Within r2SCAN ΔSCF on HSE06 geometries, an O atom (bonded to 1 H at 0.96 Å and 3 Ga at 1.98 to 2.14 Å; bonded to the added H; 1.3 Å into the β-Ga2O3 from the interface) at interstitial H (charge +1; 0.3 Å into the β-Ga2O3 from the interface) in a stack of amorphous SiO2 on β-Ga2O3(-201) (remark: atoms' shifts narrowly missed their lab check; one small model of the interface; a lower structure may be missing) is found to have a ΔEB(O 1s) relative to the same atom in the defect-free system of 3.18 eV.

An O atom (neighbours In at 2.13 Å (which has 5 O), In at 2.16 Å (5 O), In at 2.20 Å (6 O), In at 2.42 Å (6 O); 3.38 Å from the defect) at an O vacancy holding two H (charge 0; as two H on metals; the missing O was bonded to 2 In and 1 Zn; nearest metals Zn at 2.0 Å, In at 2.2 Å, In at 2.5 Å, Zn at 2.7 Å and In at 3.5 Å) in amorphous indium-zinc oxide (5:1 In:Zn) was studied in LAK ΔSCF on r2SCAN geometries (remark: not checked against measurements; a learned potential made the glass; includes a lasting rearrangement of the glass), where its O 1s core-level shift (CLS) from the mean O binding energy in the pristine film equals -0.10 eV.

An O atom (neighbours Ga at 1.85 Å (which has 5 O), In at 2.19 Å (3 O), In at 2.27 Å (5 O), In at 2.33 Å (6 O); 2.75 Å from the defect) at an O vacancy holding one H (charge +1; as H on metal; the missing O was bonded to 3 In and 1 Ga; nearest metals In at 2.5 Å, In at 2.5 Å, In at 2.7 Å, Ga at 2.7 Å and In at 3.0 Å) in amorphous indium-gallium oxide (1:1 In:Ga) was studied in HSE06 ΔSCF on r2SCAN geometries (remark: not checked against measurements; a learned potential made the glass; includes a lasting rearrangement of the glass; without the cell's charged background, about 0.2 eV higher per unit of positive charge), where its O 1s core-level shift (CLS) from the mean O binding energy in the pristine film equals 0.42 eV.

An O atom (of a hydroxyl; neighbours Ga at 1.91 Å (which has 4 O), Zn at 1.98 Å (4 O), Zn at 2.24 Å (5 O); H at 1.005 Å; 1.01 Å from the defect) at an O vacancy holding two H (charge +2; as one H on metal and a hydroxyl; the missing O was bonded to 3 Ga; nearest metals Ga at 1.8 Å, Ga at 1.8 Å, Ga at 2.5 Å, Ga at 3.3 Å and Ga at 3.4 Å) in amorphous gallium-zinc oxide (5:1 Ga:Zn) was studied in HSE06 ΔSCF on r2SCAN geometries (remark: a learned potential made the glass; without the cell's charged background, about 0.2 eV higher per unit of positive charge), where its O 1s core-level shift (CLS) from the mean O binding energy in the pristine film equals 1.33 eV.

An O atom (bonded to 1 Si at 1.63 Å and 1 Hf at 1.97 Å with an angle of 142°; 0.8 Å from the defect's centre; 0.8 Å into the amorphous SiO2 from the SiO2/Hf0.5Zr0.5O2 interface nearest the channel's lower face) at an O vacancy (charge 0; 0.8 Å into the amorphous SiO2 from the SiO2/Hf0.5Zr0.5O2 interface nearest the channel's lower face) in a stack of Hf0.5Zr0.5O2/SiO2 gate stack on Si(001) was studied in HSE06 ΔSCF (remark: atoms' shifts narrowly missed their lab check; one small model of the interface; atoms move off their sites), where its ΔBE of O 1s (reference: mean line inside the a-SiO2 on top of the channel, defect absent) equals -1.04 eV.

An O atom (bonded to 3 Hf at 2.01 to 2.15 Å; 1.7 Å from the defect's centre; 0.8 Å into the amorphous HfO2 from the SiO2/HfO2 interface nearest the channel's upper face) at an O vacancy (charge +2; 0.6 Å into the amorphous SiO2 from the SiO2/HfO2 interface nearest the channel's upper face) in a stack of HfO2/SiO2 on Si(110) was studied in r2SCAN ΔSCF on HSE06 geometries (remark: atoms' shifts narrowly missed their lab check; one small model of the interface; includes a wider rearrangement of the stack; a final state kept from drawing electrons into an empty level; includes this model's interface dipole), where its ΔBE of O 1s (reference: mean line inside the a-SiO2 on top of the channel, defect absent) equals -0.67 eV.

Within PBEsol ΔSCF on r2SCAN geometries, the vacancy–Ga complex (V_O–Ga_Mg) in rocksalt MgO (charge -1, atom: O with 5 Mg at 1.96 to 2.09 Å and 1 Ga at 2.49 Å, 2.5 Å from the defect) (remark: such values missed their lab check; less sure, as charge may have moved towards the hole) is found to have a ΔEB(O 1s) relative to the perfect crystal of -1.35 eV.

An O atom (neighbours Ga at 1.84 Å (which has 4 O), Zn at 1.87 Å (3 O), Zn at 1.91 Å (4 O); 3.13 Å from the defect) at an O vacancy holding one H (charge +1; as H on metal; the missing O was bonded to 1 Ga and 2 Zn; nearest metals Ga at 1.7 Å, Zn at 2.0 Å, Zn at 2.2 Å, Zn at 2.9 Å and Zn at 3.8 Å) in amorphous gallium-zinc oxide (1:1 Ga:Zn) was studied in HSE06 ΔSCF on r2SCAN geometries (remark: not checked against measurements; a learned potential made the glass; without the cell's charged background, about 0.2 eV higher per unit of positive charge), where its O 1s core-level shift (CLS) from the mean O binding energy in the pristine film equals -0.57 eV.